WC gives TaZr3C4 [Pm-3m] an E_form of -0.9 eV per atom.
GGA-PBEsol gives La2Au4ZnGaIn2 [C222, no. 21] an E_form of -0.6 eV per atom.